{"formula": "PuGa3", "sg": "Pm-3m", "xc": "HSE03", "density of states N(E) averaged over approximately EF ± 0.4 eV [states/eV per atom]": 0.612}
{"formula": "GaBr2", "sg": "C2/m, no. 12", "case": "at 3 GPa", "xc": "r²SCAN+rVV10", "me* [mₑ]": 0.34}
{"formula": "2H-WS2", "sg": "P63/mmc", "case": "+1.2% shear strain between [11-20] and [1-100]", "xc": "HSE06+D3", "computed Eg (direct) [eV]": 2.360, "energy relative to the unstrained structure [meV atom⁻¹]": 0.509, "shearing stress (τ) [GPa]": 1.247, "lab value": "unstrained WS2 (P63/mmc): smallest direct gap = 2.0 eV (300 K, A exciton transition energy, exciton binding not added)"}
{"formula": "ErZrCo2", "sg": "Fm-3m, no. 225", "case": "ε_biax = +3% in the (110) plane, all other strains zero", "xc": "r2SCAN", "net spin moment [μB per atom]": 1.07}
{"formula": "Sn3HfSSe7", "sg": "Cm, no. 8", "case": "uniaxial ε_[010] = +1%, ε⊥ = 0", "xc": "r²SCAN+rVV10", "mean NN distance [Å]": 2.671, "shortest Sn nearest-neighbour distance [Å]": 2.679, "maximum distance from Sn to its first-shell neighbors [Å]": 2.765}
{"formula": "TeF6", "sg": "Im-3m, no. 229", "case": "at 6 GPa", "xc": "RS-DDH", "computed Eg (direct) [eV]": 10.72}
{"formula": "TaNbW2Co8", "sg": "P3m1, no. 156", "xc": "LAK", "density of states N(E) averaged over approximately EF ± 0.4 eV [states/eV per atom]": 1.339}
{"formula": "NbMo", "sg": "C2/m, no. 12", "xc": "PET-OMAD-S (machine-learned potential)", "minimum optical phonon frequency ω_min at the Γ point (imaginary modes negative) [1/cm]": 167.5}